{"formula": "Zn-Si codoped zincblende GaN with 8.33% and 8.33% of the cations replaced, respectively", "case": "zero pressure, one Ga40Zn4Si4N48 SQS", "xc": "DFT-LDA", "remark": "not checked against measurements", "a lattice parameter [Å]": 4.435}
{"formula": "the gas-phase reaction BMe2(vinyl) → BHMe2 + C2H2", "xc": "transition-state theory on ωB97M-V//PBE0-D3(BJ)", "remark": "not checked against measurements", "log10 of the first-order rate coefficient at the high-pressure limit, in s⁻¹, at 200 °C": -11.6, "log10 of the first-order rate coefficient at the high-pressure limit, in s⁻¹, at 300 °C": -7.2, "log10 of the first-order rate coefficient at the high-pressure limit, in s⁻¹, at 400 °C": -4.1}
{"formula": "homogeneous gas reaction in which Rh(CH2CHCH2)3 and AlH(CH3)2 swap ligands to yield RhH(CH2CHCH2)2 and Al(CH2CHCH2)(CH3)2", "xc": "transition-state theory with Eckart tunneling on PW6B95-D3(BJ)//ωB97X-D3(BJ)", "remark": "not checked against measurements", "log₁₀ of the rate coefficient in cm³ molecule⁻¹ s⁻¹ at 100 °C in the high-pressure limit": -16.7, "log₁₀ of the rate coefficient in cm³ molecule⁻¹ s⁻¹ at 200 °C in the high-pressure limit": -16.5, "log₁₀ of the rate coefficient in cm³ molecule⁻¹ s⁻¹ at 300 °C in the high-pressure limit": -16.3, "log₁₀ of the rate coefficient in cm³ molecule⁻¹ s⁻¹ at 400 °C in the high-pressure limit": -16.1}
{"formula": "PdScGe", "sg": "#189", "case": "r2SCAN-relaxed structure", "xc": "LAK + Boltzmann transport with a constant mean free path", "remark": "the same calculation in r2SCAN missed its lab check", "apparent carrier density 1/(e·abs(⟨R_H⟩)) at 295 K [×10²² cm⁻³]": 15.7, "Hall mobility at 295 K divided by the mean free path in nm [cm²/(V s)]": 0.275}
{"formula": "aqueous [Co(CH3S)(H2O)5]⁺", "case": "octahedral, quartet, ligand bound by 1 thiol S; ligand, in any protonation state: methanethiolate", "xc": "ωB97M-V/SMD//B3LYP-D4 with no outer waters", "Wiberg bond order from Co to the ligand's thiol S": 0.48, "minimum Co–water Wiberg bond order": 0.12, "greatest Co–O_w Wiberg index among the water ligands": 0.14}
{"formula": "SiC (4H polytype, (0001) surface, one OH bound to each top Si)", "case": "reaction OH* + aniline → NHPh* + H2O, at a gas pressure of 10 Pa, in a 0.98 nm² simulation cell", "xc": "transition-state theory on optB88-vdW//r²SCAN+rVV10", "remark": "not checked against measurements; on the hexagonally stacked one of this polytype's two terraces; with estimated vibrations", "E_a,des of the gaseous product at 250 °C (Arrhenius) [eV]": 0.48, "log10 of the desorption rate constant of the gaseous product in s⁻¹ at 250 °C": 11.9}
{"formula": "Mg-substituted anatase TiO2 with 1 Mg on the Ti sublattice and 1 vacancy on the O sublattice per 8 f.u.", "case": "clamped single-domain crystal at 0 K, lowest-energy atomic arrangement found, optimized at zero stress, space group Cm, referred to ideal anatase axes a ≤ b", "xc": "r²SCAN+rVV10 with PBEsol's Born charges and ε∞", "remark": "this method missed its lab check; the anatase cell is probably only metastable; the cell is polar, so this may be a frozen ferroelectric's response", "smallest principal static dielectric constant ε_s,min": 19.4, "middle principal value of the diagonalised static permittivity tensor": 38.5, "ε_static (largest eigenvalue)": 65.2}
{"formula": "gas-phase reaction W(OMe)6 + H2O → W(OH)(OMe)5 + MeOH", "xc": "PBE0-D3(BJ)", "magnitude of the imaginary frequency at the transition state [cm⁻¹]": 705, "interatomic distance between oxygen and hydrogen in the transition state, for the bond that breaks [Å]": 1.161, "interatomic distance between tungsten and oxygen in the transition state, for the bond that breaks [Å]": 2.191, "R_TS(O-H) for bond formation [Å]": 1.215, "R_TS(W-O) for bond formation [Å]": 2.215}